DFT results

When polar orthorhombic ZrO2(100) on a cubic C(100) substrate is calculated with r2SCAN+rVV10, the work of separation is 2.86 J/m², the shortest distance across is 1.42 Å and the interface dipole is -1.51 eV.
We ran r2SCAN+rVV10 on Li2S(111) on a PbTi3O7(101) substrate and found that its work of separation is 0.646 J/m², its shortest distance across is 1.95 Å and its interface dipole is -0.973 eV.
We ran r2SCAN+rVV10 on a Ta(110)/K2NiF4-structured Sr2TiO4(001) stack (remark: this method failed a lab check: a work of adhesion's change between two substrates) and found that its work of separation is 1.55 J/m², its work of adhesion (at most twice the metal's surface energy) is 1.55 J/m² and its contact angle is 117 degrees.
When a Mo(110)/rock salt-structured NbN(110) stack is calculated with r2SCAN+rVV10, the work of separation is 4.25 J/m², the work of adhesion (at most twice the metal's surface energy) is 4.25 J/m², the contact angle is 74.9 degrees and the spacing is 1.90 Å.
We ran r2SCAN+rVV10 on Bi2Te3(0001) on an Ag4SiO4(101) substrate and found that its work of separation is 0.726 J/m², its shortest distance across is 2.71 Å and its interface dipole is -0.481 eV.
When I41/a BaMoO4(001) on Fm-3m MnSe(100) is calculated with r2SCAN+rVV10, the work of separation is 0.814 J/m², the shortest distance across is 2.21 Å and the interface dipole is -1.11 eV.
We ran r2SCAN+rVV10 on P4/nmm LaOCl(001) on Pm-3m CsPbBr3(100) and found that its work of separation is 0.341 J/m², its shortest distance across is 2.84 Å and its interface dipole is 0.429 eV.
When RbF(100) on a PdS2(001) substrate is calculated with r2SCAN+rVV10, the work of separation is 0.268 J/m², the shortest distance across is 3.21 Å and the interface dipole is -0.355 eV.